First-principles data

1. TaFe3 (Fm-3m): WC (remark: doubtful: it includes the strain energy of another functional's geometry) ΔE_mix vs. Im-3m Ta and Im-3m Fe -129.1 meV atom⁻¹